| Formula | System | Method | Remark | Result |
|---|---|---|---|---|
| amorphous In-Ga-Zn oxide (In:Ga:Zn = 10:1:1) | O atom (bonded to 4 In; 2.47 Å from the defect) at an O vacancy (charge +2; the missing O was bonded to 4 In; nearest metals In at 2.1 Å, In at 2.2 Å, In at 2.5 Å, In at 2.7 Å and In at 3.0 Å) | LAK on r2SCAN geometries | such values missed their lab check; a learned potential made the glass; includes a lasting rearrangement of the glass | oxygen-17 quadrupolar coupling C_Q -1.24 MHz |
| gas-phase dissociative electron capture by TiCl<sub>3</sub>(hmds) giving TiCl<sub>3</sub>⁻ and a neutral hmds radical | hmds: bis(trimethylsilyl)amido | PBE0-D3(BJ)//ωB97X-D3(BJ) | not checked against measurements | thermochemical threshold at 0 K 1.64 eV |